DFT results

Q: What does LAK on r²SCAN geometries give for an O atom (bonded to 1 In, 1 Ga and 2 Zn; 3.93 Å from the defect) at an O vacancy holding one H (charge -1; as H on metal; the missing O was bonded to 3 In and 1 Zn; nearest metals In at 2.1 Å, Zn at 2.3 Å, In at 2.5 Å, In at 2.8 Å and Ga at 3.0 Å) in InGaZnO4 with an amorphous structure (remark: such values missed their lab check; a learned potential made the glass; it may ionize in a larger cell; metals trap two of the electrons, and in HSE06 such forms are almost never as stable as charge +1; includes a lasting rearrangement of the glass)?
A: The oxygen-17 quadrupolar coupling C_Q is -2.20 MHz.